Calculations on an O atom (bonded to 2 Ga and 1 Zn; 2.65 Å from the defect) at interstitial H (charge -1; as a hydroxyl; nearest metals Zn at 2.5 Å, Ga at 2.5 Å, In at 2.6 Å, In at 2.7 Å and Zn at 3.0 Å) in amorphous InGaZnO4 with a low mass density of 5.24 g cm⁻³ with LAK on r²SCAN geometries (remark: such values missed their lab check; a learned potential made the glass; metals trap two of the electrons, and in HSE06 such forms are almost never as stable as charge +1; includes a lasting rearrangement of the glass) yield a ¹⁷O QCC (C_Q) of 5.26 MHz.
Calculations on an O atom (bonded to 1 In, 1 Ga and 2 Zn; to 1 In, 1 Ga and 1 Zn without the defect; 3.56 Å from the defect) at interstitial H (charge -1; as a hydroxyl; nearest metals Zn at 2.4 Å, Zn at 2.5 Å, Zn at 2.6 Å, In at 2.8 Å and Zn at 3.1 Å) in In-Ga-Zn oxide (amorphous, 1:1:2 metal atomic ratio) with LAK on r²SCAN geometries (remark: such values missed their lab check; a learned potential made the glass; it may ionize in a larger cell; metals trap two of the electrons, and in HSE06 such forms are almost never as stable as charge +1) yield a ¹⁷O QCC (C_Q) of 1.53 MHz.
With HSE06 on r²SCAN geometries, we obtain for an O atom (bonded to 2 In and 2 Zn; 3.45 Å from the defect) at interstitial H (charge +1; as a hydroxyl; nearest metals Zn at 2.7 Å, In at 2.7 Å, In at 2.9 Å, Zn at 3.0 Å and In at 3.2 Å) in amorphous In-Zn mixed oxide with a molar In-to-Zn ratio of 2:1 (remark: such values missed their lab check; a learned potential made the glass) a ¹⁷O QCC (C_Q) of 3.49 MHz.
Calculations on an O atom (bonded to 3 In and 1 Zn at 2.05 to 2.22 Å) in In-Ga-Zn oxide (amorphous, 10:1:1 metal atomic ratio) (quenched, defect-free, sample ID 2) with HSE06 on r²SCAN geometries (remark: such values missed their lab check; a learned potential made the glass) yield a ¹⁷O QCC (C_Q) of -2.42 MHz.
Calculations on an O atom (bonded to 3 Ga; 2.67 Å from the defect) (the higher in coupling of 2 such) at an O vacancy holding two H (charge 0; as two H on metals; the missing O was bonded to 3 Ga; nearest metals Ga at 1.8 Å, Ga at 1.8 Å, Ga at 2.5 Å, Ga at 3.1 Å and Ga at 3.5 Å) in amorphous Ga2O3 with HSE06 on r²SCAN geometries (remark: such values missed their lab check; a learned potential made the glass) yield a ¹⁷O QCC (C_Q) of 5.88 MHz.
Calculations on an O atom (bonded to 2 In and 2 Zn at 1.92 to 2.17 Å) in amorphous In-Zn mixed oxide with a molar In-to-Zn ratio of 1:3 (quenched, defect-free, sample ID 2) with LAK on r²SCAN geometries (remark: such values missed their lab check; a learned potential made the glass) yield a ¹⁷O QCC (C_Q) of -1.95 MHz.
Calculations on an O atom (bonded to 3 In and 1 Ga; 3.32 Å from the defect) at an O vacancy (charge 0; the missing O was bonded to 1 In and 2 Ga; nearest metals Ga at 1.7 Å, Ga at 1.7 Å, In at 2.5 Å, In at 2.9 Å and Ga at 3.2 Å) in amorphous In-Ga mixed oxide with a molar In-to-Ga ratio of 1:1 with HSE06 on r²SCAN geometries (remark: such values missed their lab check; a learned potential made the glass) yield a ¹⁷O QCC (C_Q) of -3.12 MHz.
Calculations on an O atom (bonded to 2 In, 1 Ga and 1 Zn at 1.89 to 2.49 Å) in In-Ga-Zn oxide (amorphous, 2:1:1 metal atomic ratio) (quenched, defect-free, sample ID 7) with LAK on r²SCAN geometries (remark: such values missed their lab check; a learned potential made the glass) yield a ¹⁷O QCC (C_Q) of 4.70 MHz.
Calculations on an O atom (bonded to 2 In and 1 Zn; 3.32 Å from the defect) at interstitial H (charge -1; as H on metal; nearest metals Zn at 1.7 Å, Zn at 1.7 Å, Ga at 2.8 Å, Zn at 3.0 Å and In at 3.1 Å) in In-Ga-Zn oxide (amorphous, 5:1:6 metal atomic ratio) with HSE06 on r²SCAN geometries (remark: such values missed their lab check; a learned potential made the glass; usually not the lowest form at this charge) yield a ¹⁷O QCC (C_Q) of 4.76 MHz.
With HSE06 on r²SCAN geometries, we obtain for an O atom (bonded to 4 In at 2.10 to 2.32 Å) (the lower in coupling of 2 such) in amorphous-phase In2O3 (quenched, defect-free, sample ID 3) (remark: such values missed their lab check; a learned potential made the glass) a ¹⁷O QCC (C_Q) of -2.62 MHz.
Calculations on an O atom (bonded to 2 Ga and 1 Zn; 3.25 Å from the defect) at interstitial H (charge +1; as a hydroxyl; nearest metals In at 2.6 Å, In at 2.6 Å, In at 3.0 Å, Ga at 3.2 Å and In at 3.8 Å) in amorphous In-Ga-Zn oxide (In:Ga:Zn = 3:1:1) with HSE06 on r²SCAN geometries (remark: such values missed their lab check; a learned potential made the glass) yield a ¹⁷O QCC (C_Q) of 3.52 MHz.